Calculated properties

At the DFT-r2SCAN level, a substitutional silicon impurity at the zirconium site neighboring a substitutional titanium impurity at the zirconium site in m-ZrO2 (charge 0, C1 symmetry, local vibrational mode: the 2nd highest of 3, mainly a stretch of O-Si) (remark: the structure may be metastable in r2SCAN) shows a share of the mode's kinetic energy (on an O 1.66 Å from the defect's Si, the higher in share of 2 such) of 0.48, a share of the mode's kinetic energy (on the defect's Si) of 0.19, a share of the mode's kinetic energy (on an O 1.64 Å from the defect's Si) of 0.14 and a share of the mode's kinetic energy (on an O 1.66 Å from the defect's Si, the lower in share of 2 such) of 0.14.

At the r²SCAN+rVV10 level, one Ne atom in densified amorphous SiO2 (at one cell's bottleneck, centred 1.93 Å from the nearest atom of the undisturbed glass, closest contact Ne to O 2.20 Å) (remark: the glass is a bond-switching model) shows a length of the hop over the barrier of 5.6 Å, a largest net move of an atom of the glass in the hop over the barrier of 0.3 Å, a barrier of that single hop from its shallower side (at coarser settings) of 0.55 eV and a barrier of that single hop from its deeper side (at coarser settings) of 1.01 eV.

At the HSE06-D3(BJ)//r²SCAN+rVV10 level, the reaction Si-H* + Si2Cl6 → Si-Cl* + SiH(SiCl3)Cl2 (ligand's swap with surface hydrogen; SiCl3 = trichlorosilyl) on hydrogen-passivated Si(100)-2×1 surface with one H bonded to each dimer Si atom (simulation cell of area 1.18 nm²) (remark: not checked against measurements) shows an adsorption energy before reaction (negative if bound) of -0.70 eV, a reaction energy (from the separated reactants to the separated products) of -0.03 eV, a reaction energy (from the separated reactants to the adsorbed products, before desorption) of -0.58 eV and a desorption energy of the gaseous product of 0.55 eV.

According to PBE0-D3(BJ) on r²SCAN+rVV10 geometries, one H2O molecule in amorphous organosilica (SiCOH) with a quarter of its siloxane linkages replaced by Si-CH2-Si (represented by Si32C16O48H32) (lowest-energy interstitial site of one cell, centre 2.52 Å from the nearest pristine host atom, shortest contact with the host H···O 2.09 Å) (remark: not checked against measurements; the glass is a bond-switching model) has a solution energy (from the free gas, negative if bound) of -0.49 eV.

At the LAK level, interstitial O in a stack of amorphous HfO2 between Ru(0001) electrodes (2.2 Å from the electrode's outer plane at interface 1, 10.5×10¹³ per cm²) (remark: one site in one model) shows a number of Bader electrons that the electrode gains from the defect of -0.98 and a Bader charge of the O atom of -1.33 e.

At the ωB97X-D3(BJ) level, gaseous TiF3(OH) (name: trifluoro(hydroxo)titanium) shows a Hirshfeld charge on the Ti atom of 0.80 e, a Hirshfeld charge on each F atom of -0.23 e and a Hirshfeld charge on the hydroxo ligand of -0.12 e.

At the DFT-HSE06 level, As on O's site in tetragonal PbTiO3 in P4mm (on the 1b site with 1 Ti neighbours at a mean 1.76 Å) shows a distance from the As atom to its nearest neighbour, O (charge +5) of 1.74 Å, a displacement of the As atom from the lattice site (charge +5) of 1.88 Å, a distance from the As atom to its nearest neighbour, O (charge +3) of 1.82 Å, a displacement of the As atom from the lattice site (charge +3) of 1.16 Å, a distance from the As atom to its nearest neighbour, Ti (charge -1) of 2.33 Å and a displacement of the As atom from the lattice site (charge -1) of 0.10 Å.

According to PBEsol at r²SCAN's lattice, C on O's site next to Sr on Hf's site in monoclinic HfO2 in P21/c (charge +2, at a 3-fold site of O, C1 symmetry) has a mean distance from C to 2 O neighbours (for the defect's C) of 1.328 Å.